{"compound": "BiAs2SbSe3Te3", "system": "sheet", "method": "PBEsol", "remark": "doubtful", "ionization potential [eV]": 5.30}
{"compound": "Mo1 N2 W1", "space_group": "P3m1, no. 156", "system": "(11-20) slab, 4.4 Å film", "method": "PBE", "remark": "doubtful: it includes the strain energy of another functional's geometry", "surface energy [J/m²]": 1.40}